Calculated properties

r2SCAN+U run on FeNa2O4 (No. 63) (remark: has imaginary modes) finished: min. phonon freq. (imag. as negative) = -48 1/cm, phonon cutoff frequency = 930 1/cm, highest long-wavelength LO phonon frequency ωLO = 930 1/cm
r2SCAN and r2SCAN+rVV10 run on Mg5Te4Se (P3m1) (remark: signs depend on the cell's orientation) finished: lattice contribution to the linear electro-optic coefficient r13 = 0.21 pm/V, lattice contribution to the linear electro-optic coefficient r51 = 0.27 pm/V, lattice contribution to the linear electro-optic coefficient r33 = -1.38 pm/V, lattice contribution to the linear electro-optic coefficient r22 = 0.02 pm/V
r2SCAN+rVV10 run on rocksalt InTe finished: average on-site harmonic force constant for indium = 48 N/m, average on-site harmonic force constant for tellurium = 57 N/m
r2SCAN run on Zn2MgTe3 (No. 9) finished: thermal-expansion term (dE_g/dT)_TE at 300 K = -0.12 meV/K, lattice expansion contribution to the zero-point renormalization of the band gap = -21 meV, ΔEg(300 K) from thermal expansion (incl. zero-point) = -44 meV